With BEEF-vdW, we obtain for triclinic AgAu5In4Sb4 (silver gold indium antimonide) (No. 2) a theoretical energy gap of 0.00 eV.

With HSE06, we obtain for orthorhombic AgHg2InS4 (silver mercury indium sulfide) (No. 31) a theoretical energy gap of 1.03 eV.

With DD-RSH-CAM, we obtain for C8H20Cl4Se2Sn (P21/c) (at 1 GPa) a theoretical energy gap of 5.33 eV.

Calculations on rhombohedral intermetallic ZrNb3Ru (No. 160) with LDA yield a theoretical energy gap of 0.00 eV.

With PBEsol+DMFT, we obtain for cubic intermetallic Hf8V3CrIr4 (No. 221) a theoretical energy gap of 0.00 eV.

Calculations on trigonal BaSr2Ti3O9 (barium strontium titanium oxide) (No. 164) with HSE06 yield a theoretical energy gap of 3.25 eV.

Calculations on trigonal intermetallic RhNiCuAl2 (No. 156) (at 3 GPa) with BEEF-vdW yield a theoretical energy gap of 0.00 eV.

Calculations on tetragonal ZrIrAs (zirconium iridium arsenide) (No. 131) with N12-SX yield a theoretical energy gap of 0.00 eV.